Crystal; Symmetry; System; Method; Closest chlorine–arsenic distance, charge state +1 [angstrom]; Closest chlorine–arsenic distance, charge state -1 [angstrom]
monoclinic As2Se3; P21/c; interstitial Cl; DD-RSH-CAM; 2.14; 2.47